## layered hexagonal (held flat) GaN with Ca on 12.5% of the cation sites and Hf on 12.5% of the cation sites, stress-free, one quasi-random Ga36Ca6Hf6N48 cell
r²SCAN+rVV10 results
effective coordination number of N: 3.7
mean bond length of N: 2.010 Å

## SiO2 on the polar faces of 4H-SiC (model 4), O atom (bonded to 2 Si at 1.64 Å with an angle of 131°; 3.1 Å from the defect's centre; 0.9 Å into the amorphous SiO2 from the interface at the Si face (0001) of 4H-SiC) at a regular C-C bond with added H (charge 0; spin moment 1 μB; 1.0 Å into the 4H-SiC from the interface at the Si face (0001) of 4H-SiC) in a stack
PBEsol ΔSCF on HSE06 geometries results
remark: atoms' shifts narrowly missed their lab check; one small model of the interface; the mean of any spin-split line; the passivant doesn't stay bonded at the defect; the named bond stays whole, and another breaks
core-level O 1s binding-energy shift (relative to the mean line inside the amorphous SiO2 without the defect): -0.84 eV

## zinc blende ZnO with Sr on 8.33% of the cation sites, stress-free, one quasi-random Zn44Sr4O48 cell
HSE06 on r²SCAN+rVV10 geometries results
remark: not checked against measurements
energy relative to the wurtzite phase: 27.3 meV per formula unit

## Nb₃S₄ (P6₃/m), r2SCAN-optimized geometry
r²SCAN + Boltzmann transport with a constant relaxation time results
remark: this method missed its lab check on Hall coefficients for a constant mean free path; the mean Hall coefficient's sign depends on the scattering that is assumed; so anisotropic that a polycrystal's value can lie far from the mean
ordinary weak-field Hall coefficient at 295 K (negative if electron-like) (field along a): -9.92 ×10⁻¹⁰ m³/C
ordinary weak-field Hall coefficient at 295 K (negative if electron-like) (field along c): 7.96 ×10⁻¹⁰ m³/C
ordinary weak-field Hall coefficient at 295 K (negative if electron-like) (averaged over directions): -3.96 ×10⁻¹⁰ m³/C

## fcc Cu(111) / Mo-terminated W5Si3-type Mo5Si3(110) junction, listed bottom to top, 12:2 surface-cell match, strain ≤ 1.9%, close-packed rows parallel
LAK + Landauer transport results
remark: the same calculation in r2SCAN missed its lab check on sharp joins of pure metals; an idealized interface
specific resistance: 2.19 fΩ m²
mean electron reflection probability (incident from the lower Cu): 75.8 %
mean electron reflection probability (incident from the upper Mo5Si3): 42.6 %
Landauer conductance per area: 0.2701 ×10¹⁵ S/m²

## GaAs (F-43m), in compression along [110], other stresses relaxed
r²SCAN results
strain energy (at 0.8% compressive strain): 0.6 meV/atom
strain energy (at 2% compressive strain): 3.6 meV/atom
strain energy (at 4% compressive strain): 15.0 meV/atom
strain energy (at 6% compressive strain): 35.3 meV/atom
strain energy (at 8% compressive strain): 65.3 meV/atom
strain energy (at 10% compressive strain): 106.3 meV/atom

## wurtzite Al0.67Sc0.33N with Mg on 18.8% of the cation sites and compensating vacancies on 6.25% of the N sites, stress-free, one quasi-random Al23Sc16Mg9N45 cell
r²SCAN+rVV10 results
density: 3.123 g/cm³
effective polar phonon frequency (perpendicular to c): 576 cm-1
effective polar phonon frequency (along c): 412 cm-1

## Cu₂O(100) with 5.6 bridging OH/nm² (model of native copper oxide), reaction O-H* + MoOF4 → O-MoF4(OH)*, simulation cell cross-section 1.43 nm²
r²SCAN+rVV10 results
remark: not checked against measurements
reaction energy (from the separated reactants to the adsorbed products, with the surface annealed): -1.41 eV

## aluminum nitride, interstitial Ru (Ruᵢ) diffusion, path: the lowest for long-range travel within one plane, charge +2
HSE06 results
remark: a rival form or path lies close; not checked against measurements
lowest principal value of the saddle's elastic dipole less the ground state's orientation average (positive if it expands the crystal): 1.4 eV
middle principal value of the saddle's elastic dipole less the ground state's orientation average (positive if it expands the crystal): 5.0 eV
highest principal value of the saddle's elastic dipole less the ground state's orientation average (positive if it expands the crystal): 17.0 eV

## H_i in amorphous InGaZnO₄ generated with a cooling rate of 3 K/ps, N = 168 atoms, sample 3
DD-PBE0 results
remark: a learned potential made the glass; the activation energy is too high, to judge by measurements
long-range migration barrier from the deepest site (charge +1): 1.14 eV

## gas-phase ion-pair formation e⁻ + Hdmae → dmae⁺ (rearranged) + H⁻ + e⁻, parent molecule: 2-dimethylaminoethanol, dmae: 2-dimethylaminoethoxyl radical
PBE0-D3(BJ)//ωB97X-D3(BJ) results
remark: not checked against measurements
thermochemical threshold energy at 0 K: 8.64 eV

## amorphous In-Ga-Zn-O (In:Ga:Zn = 3:1:2), O atom (of a hydroxyl; neighbours Zn at 2.00 Å (which has 4 O), In at 2.10 Å (5 O), Zn at 2.47 Å (4 O); H at 0.978 Å; 0.98 Å from the defect) at interstitial H (charge -1; as a hydroxyl; nearest metals In at 2.4 Å, In at 2.5 Å, Ga at 2.6 Å, Zn at 2.7 Å and Zn at 2.8 Å)
LAK ΔSCF on r²SCAN geometries results
remark: a learned potential made the glass; metals trap two of the electrons, and in HSE06 such forms are almost never as stable as charge +1; without the cell's charged background, about 0.2 eV higher per unit of positive charge
core-level O 1s binding-energy shift (relative to its element's mean in the defect-free film): 0.88 eV